Calculated properties

[r2SCAN with HSE06 band edges] BiSnSbO₆ in No. 163, Nb substituting for Sn (Nb_Sn): classical barrier ΔEb for non-radiative hole capture in the 0 charge state = 0.92 eV
[r2SCAN with HSE06 band edges] Bi₃InO₆ in No. 148, In self-interstitial (Inᵢ) (remark: further charges may be stable): classical energy barrier to non-radiative electron capture by the defect in charge state +2 = 0.14 eV
[r2SCAN with HSE06 band edges] BaSr3O4 in Cmmm, V on Sr's site, site 2b at 0.5 0 0: classical energy barrier to non-radiative electron capture by the defect in charge state +3 = 0.12 eV, emission peak energy for radiative electron capture in charge state +3 = 0.80 eV
[r2SCAN with HSE06 band edges] SrTiO₃ in No. 167, Co substituting for Ti (Co_Ti) (remark: further charges may be stable; By its imaginary polar vibration the perfect crystal would distort at 0 K, and these numbers are for the undistorted form): classical energy barrier to non-radiative electron capture by the defect in charge state 0 = 0.65 eV
[r2SCAN with HSE06 band edges] beta-Ca₂SiO₄, Mn substituting for Ca (Mn_Ca), 4e site (0.02, 0.0, 0.3) (remark: further charges may be stable): classical energy barrier to non-radiative electron capture by the defect in charge state +1 = 0.56 eV
[r2SCAN with HSE06 band edges] Zn₂As₂O₇ in No. 15, N substituting for O (N_O), site (0.13, 0.5, 0.77), multiplicity 8, Wyckoff letter f: classical energy barrier to non-radiative electron capture by the defect in charge state 0 = 0.54 eV, emission peak energy for radiative electron capture in charge state 0 = 1.42 eV
[r2SCAN with HSE06 band edges] ZnO, Rh substituting for Zn (Rh_Zn): classical energy barrier to non-radiative electron capture by the defect in charge state +2 = 0.13 eV, emission peak energy for radiative electron capture in charge state +2 = 0.61 eV
[r2SCAN with HSE06 band edges] SrCa₅O₆ in No. 12, Fe substituting for Ca (Fe_Ca), Wyckoff site 4h, x = 0, y = 0.17, z = 0.5: classical barrier ΔEb for non-radiative hole capture in the 0 charge state = 0.64 eV
[r2SCAN with HSE06 band edges] Ra2In2O5 in Ima2, V on In's site, site 4b at 0.25 0.56 0.02 (remark: further charges may be stable): classical barrier ΔEb for non-radiative hole capture in the +1 charge state = 0.18 eV, Eem (radiative h⁺ capture, initial charge +1) = 0.79 eV
[r2SCAN with HSE06 band edges] orthorhombic CaGeO₃ perovskite, Ge self-interstitial (Geᵢ) (remark: further charges may be stable): classical barrier ΔEb for non-radiative hole capture in the +2 charge state = 0.22 eV
[r2SCAN with HSE06 band edges] Ca₅Si₂O₈(CO₃) in No. 14, Ca self-interstitial (Caᵢ) (remark: further charges may be stable): classical barrier ΔEb for non-radiative hole capture in the +1 charge state = 0.27 eV